{"compound": "Ta(NH2)Cl4* → TaCl4* + NH2* on the N-terminated ε-TaN(10-11) surface", "method": "harmonic transition-state theory on rev-vdW-DF2", "remark": "this method missed its lab check on barriers", "log10 of the reverse rate constant in s⁻¹ at 300 °C, per site at unit coverages": 1.1}
{"compound": "HI on O-precovered Ir(111) (quarter monolayer, fcc hollows, 2×2 periodicity)", "system": "adsorbed as the whole molecule, 0.98 per square nanometre", "method": "r²SCAN+rVV10", "remark": "not checked against measurements; at best metastable, as a reacted form is lower in r2SCAN+rVV10", "adsorption energy E_ads (negative = exothermic) [eV]": -1.02}
{"compound": "the reaction CCCC* → CCC* + C* on Si-terminated NiSi2(111)", "method": "r²SCAN+rVV10//rev-vdW-DF2", "remark": "the same calculation in rev-vdW-DF2 missed its lab check; the surface itself rearranges; a much lower path may exist", "E_TS − E_IS, with the adsorbed reactant as initial state [eV]": 2.42}
{"compound": "chlorine-doped In2O3 (Ia-3) with [Cl_O] = 1.9×10²¹ cm⁻³ (4.17% of that sublattice)", "system": "without spin-orbit coupling, periodic arrangement of neutral dopant atoms, undoped bulk r2SCAN cell dimensions", "method": "TASK on r²SCAN geometries", "remark": "not checked against measurements", "E_F relative to the CB edge (undoped host, equal number of excess electrons, jellium countercharge) [eV]": 1.611}